Calculated properties

- ordered CaHf0.5Zr0.5Sb2 (P2/m): r²SCAN+SOC electronic DOS in a window of about ±0.2 eV centered on the Fermi energy 0.181 states/eV per atom
- Ca3BN3 (P4/mmm): DFT-HSE06 calculated E_gap 1.4 eV
- Ba2PtSe (R-3m): PET-OMat-S+D3(BJ) (machine-learned potential) atomic volume 34 A^3/atom
- ordered In0.25Al0.75P0.5Sb0.5 (Cmm2): PET-OMAD-S (machine-learned potential) Voigt–Reuss–Hill shear modulus 28.84 GPa, Young's modulus (Voigt–Reuss–Hill average) 74.72 GPa, ν (Hill average) 0.296, H_V (empirical estimate) 4.354 GPa, aggregate compressional wave velocity V_P 4.948 km/s, aggregate shear-wave velocity V_S 2.665 km/s